Simulation summary

- Rh3GeB (P4/mbm): r2SCAN shortest Rh–B bond length 2.07 Å, shortest Rh–Ge bond length 2.49 Å
- Rb2AgFeCl6 (Fm-3m): r2SCAN+U+rVV10 electric field gradient (EFG) V_zz at iron nuclei 0.089 ×10²¹ V/m², η of the EFG at Fe 0.00, electric field gradient (EFG) V_zz at chlorine nuclei 14.1 ×10²¹ V/m², η of the EFG at Cl 0.00, magnitude of e²qQ/h at the Cl site 27.8 MHz, Cl NQR frequency ν_NQR (highest line) 13.9 MHz
- Li4SnO4 (Cmcm): r2SCAN shortest Li–O bond length 1.92 Å, shortest Sn–O bond length 1.97 Å
- In5Sn4Bi2 (C2/m): r2SCAN ρλ figure of merit along the worst transport axis 17.6 ×10⁻¹⁶ Ω m²